formula & symmetry & method & result & expt. \\
\hline
AgI & P6$_3$cm, No. 185 & r2SCAN+rVV10 & modulus of elasticity in shear 4 GPa; Young's modulus 12 GPa & AgI (β, P63mc): shear modulus = 4.4 GPa, Young's modulus = 12 GPa \\
LiMoB$_4$ & P6/mmm, No. 191 & r2SCAN & modulus of elasticity in shear 131 GPa & - \\
TiCrP & P$\bar{6}$2m, No. 189 & r2SCAN & modulus of elasticity in shear 133 GPa; Young's modulus 329 GPa & - \\
YNi$_4$Si & Cmmm, No. 65 & r2SCAN & modulus of elasticity in shear 79 GPa; Young's modulus 205 GPa & - \\
Y$_2$Au$_2$In & P4/mbm, No. 127 & r2SCAN & modulus of elasticity in shear 34.5 GPa; Young's modulus 92 GPa & - \\
NiAs-type IrSn & P63/mmc & r2SCAN & modulus of elasticity in shear 63 GPa; Young's modulus 168 GPa & - \\
GdYbAl6 & I4mm & r2SCAN & modulus of elasticity in shear 51.1 GPa; Young's modulus 124 GPa & - \\
LiNiSbO4 & Imma & r2SCAN+U & modulus of elasticity in shear 64 GPa; Young's modulus 161 GPa & - \\